Simulation summary

1. V5Cr4Zn in P4/mmm, (110) surface, 6.2 Å film: HSE06 work function 4.9 eV
2. W3Si5C8 in Cm, #8, neutral W-site vacancy (site 2 of 3), vs. pure elements, 32 atoms/cell: PET-OMAD-S (machine-learned potential) ΔE_f 2.4 eV
3. IrRh2Ni2Al5 in R3m, #160, Si incorporated on the Al sublattice (next to 1 Ir, 1 Ni and 6 Rh), doped with 20% silicon: r²SCAN electronic density of states near the Fermi level (within about 0.4 eV) 0.335 states/eV per atom
4. NaCl-type CdSe, Zn incorporated on the Cd sublattice, site fraction 1/16: PBEsol ΔE_sub 0.2 eV
5. Fe4CoNi15 in P4/mmm, #123: PBEsol electronic density of states near the Fermi level (within about 0.4 eV) 0.982 states/eV per atom, spin polarisation near the Fermi level -64.66 %, maximum site-projected spin moment 2.878 Bohr magnetons
6. LaSbO4 in C2/c, #15, Bi incorporated on the La sublattice, site fraction 1/8: r²SCAN computed widest gap in the density of states around E_F 3.121 eV, computed occupied-unoccupied gap 3.121 eV
7. CaY2Te3, (010) slab, thickness ~9 Å, Mg replacing the outermost Ca atoms: LDA work function 3.3 eV
8. BaSi4O9 in P-6c2, #188, Au incorporated on the Si sublattice (6-fold site), site fraction 1/8: r²SCAN total spin moment m_s of the cell 1 Bohr magnetons, maximum site-projected spin moment 0.414 Bohr magnetons
9. K3WS4 in I-43m, #217: r²SCAN computed band gap 0.0 eV
10. Ru12AlGa2 in I4/m: LDA electronic density of states near the Fermi level (within about 0.4 eV) 1.186 states/eV per atom
11. YAlC(110) surface in Cmcm, #63, slab thickness = 16.2 Å: rMS-RPBEl electronic density of states near the Fermi level (within about 0.2 eV) 0.379 states/eV per atom
12. Ba2Se3S in P1, #1: DD-PBE0 computed widest gap in the density of states around E_F 2.071 eV, computed occupied-unoccupied gap 2.071 eV
13. Sc2AuAg3 in P4mm, #99, Pb incorporated on the Ag sublattice (next to 5 Ag and 5 Sc), site fraction 1/12: HSE06 electronic density of states near the Fermi level (within about 0.4 eV) 0.205 states/eV per atom
14. Hf2CBi(11-20) surface in P63/mmc, #194, slab thickness = 8.5 Å: SOGGA work function 4.0 eV
15. Li2SnO3 in Cmc21, (100) surface, 5.0 Å film: optB88-vdW E_vac − E_VBM 6.4 eV
16. ZrNi2In5 in I4/mmm, #139: SevenNet-l3i5 (machine-learned potential) E_f -0.2 eV/atom
17. Zr5Si3N in P-31m, #162, neutral N-site vacancy, vs. pure elements, 54 atoms/cell: GAM (remark: doubtful: it includes the strain energy of another functional's geometry) ΔE_f 1.5 eV
18. Zr4FeNi in I422, #97, Cu incorporated on the Ni sublattice, site fraction 1/4: r²SCAN-L (remark: doubtful: it includes the strain energy of another functional's geometry) ΔE_sub 0.7 eV
19. NbRuNiAl(110) surface in F-43m, #216, slab thickness = 8.6 Å: r²SCAN E_surf 2.0 J m-2
20. W2Ru2Cu3Ni in Fmmm, #69: HSE06 electronic density of states near the Fermi level (within about 0.4 eV) 0.479 states/eV per atom, G_H 62.41 GPa, Young's modulus E in the Hill approximation 172.6 GPa, enthalpy of mixing ΔH_mix from the P4/mmm end members WRuNi2 and WRuCu2 8.028 meV/atom, Poisson's ratio (Voigt–Reuss–Hill average) 0.383, speed of sound (longitudinal, polycrystalline) 5.015 km/s
21. Ru2Co3Ni in P3m1, #156: HSEsol maximum site-projected spin moment 2.146 Bohr magnetons
22. L12 AgCu3 in Pm-3m: MACE-MPA-0 (machine-learned potential) B_0 117 GPa
23. Hf2Zr6ON in Fm-3m, #225: r²SCAN electronic density of states near the Fermi level (within about 0.4 eV) 0.763 states/eV per atom, G_H 75.61 GPa, Young's modulus E in the Hill approximation 191.7 GPa, enthalpy of mixing ΔH_mix from the Pm-3m end members HfZr3O and HfZr3N -10.97 meV/atom, Poisson's ratio (Voigt–Reuss–Hill average) 0.268, speed of sound (longitudinal, polycrystalline) 5.365 km/s
24. epsilon-TiO, In incorporated on the Ti sublattice (6-fold site), site fraction 1/18: PBEsol ΔE_sub 5.4 eV
25. FeCo3Ni12 in Amm2, #38: HISS (remark: doubtful: the run may have ended in a false, metastable or unconverged electronic or spin state) net spin moment 1.1 μ_B/atom
26. MgGa2Al2 in I4/mmm, (100) surface, 6.2 Å film: PBEsol (remark: doubtful) work function 4.4 eV
27. TaIr in Pmma, #51, Hf incorporated on the Ta sublattice (site 1 of 2), site fraction 1/12: MS-PBEl (remark: doubtful: it includes the strain energy of another functional's geometry) ΔE_sub -0.3 eV
28. Rb2NaRhCl6(10-10) surface in P-3m1, #164, slab thickness = 12.0 Å: LDA E_vac − E_VBM 5.4 eV
29. Ti3VO8 in C222, #21: HSE06 (remark: doubtful: it includes the strain energy of another functional's geometry) enthalpy of mixing ΔH_mix from the I41/amd end members TiO2 and VO2 4.082 meV/atom
30. In4Ga3Te6Se in P-1, #2: MACE-MPA-0 (machine-learned potential) atomic volume 28 Å³/atom
31. SrPd2SnAs in Fmm2, #42: r²SCAN computed band gap 0.0 eV
32. Sc2ZrPd in P4/mmm, (110) surface, 4.6 Å film: r²SCAN+SOC E_surf 1.3 J m-2